Simulation summary

Within r2SCAN+rVV10, the reaction In-O + HF → In-F + H-O of one molecule with one In-O bond in glassy InGaZnO₄ (at one 2.1 Å bond picked for a low product, with the attacked In bonded to 5 O, and the leaving O to 2 In and 2 Zn at angles of 101°, 119° and 128° to the bond, in the product) (remark: a learned potential made the glass; the molecule falls apart with no barrier; the attacked bond doesn't fully break) is found to have an attacked-In Bader charge of 1.98 e, a QTAIM charge of the leaving O atom of -1.28 e, a net atomic charge of the molecule's F from Bader analysis of -0.82 e and a partial charge (Bader) on the transferred H of 0.62 e.
The reaction In-O + NH3 → In-NH2 + H-O of one molecule with one In-O bond in glassy In₂O₃ (d(In–O) = 2.24 Å, chosen as typical, attacked InO_6 site, leaving O coordinated by 4 In (99°, 100°, 103° to the bond), clean host, no molecule yet) was studied in r2SCAN+rVV10 (remark: a learned potential made the glass), where its attacked-In Bader charge equals 1.92 e and its QTAIM charge of the leaving O atom equals -1.27 e.